- HfS₃ (No. 11), (10-1) slab, top layer S, then 2 S: r2SCAN+rVV10 change in distance of the outermost S atoms from the slab midplane on relaxation 0.04 Å
- Nb₄NiSi (No. 124), (100) slab, top layer a half-occupied layer of Ni, then Nb: DFT-r2SCAN change in distance of the outermost Ni atoms from the slab midplane on relaxation -0.09 Å
- C₆H₄AgN₅ (No. 2), (021) slab, top layer 2 H (out of AgCNH₂), then C₂N (out of C₃N₂H), a half-occupied layer of N, a half-occupied layer of C, a half-occupied layer of N, CNH (out of C₃N₂H), AgCN (out of AgCNH₂) and H: r2SCAN+rVV10 change in distance of the outermost H atoms from the slab midplane on relaxation 0.12 Å
- EuPdTl₂ (No. 63), (001) slab, top layer Tl, then EuPd: DFT-r2SCAN change in distance of the outermost Tl atoms from the slab midplane on relaxation 0.00 Å
- Na₂Mn(SO₄)₂ (No. 15), (11-1) slab, top layer Na, then O, O and SO₂: r2SCAN+U change in distance of the outermost Na atoms from the slab midplane on relaxation -0.89 Å
- Ca₂Pd₃In (No. 166), (01-12) slab, top layer a half-occupied layer of PdIn, then Ca: DFT-r2SCAN change in distance of the outermost Pd atoms from the slab midplane on relaxation -0.31 Å, change in distance of the outermost In atoms from the slab midplane on relaxation 0.01 Å
- Sn3O4 (P21/c), (100) surface, ending in Sn over O, O, Sn and O: r2SCAN+rVV10 change in distance of the outermost Sn atoms from the slab midplane on relaxation 0.01 Å
- LaTaO₄ (No. 15), (110) slab, top layer LaO, then O: DFT-r2SCAN change in distance of the outermost O atoms from the slab midplane on relaxation 0.18 Å, change in distance of the outermost La atoms from the slab midplane on relaxation -0.26 Å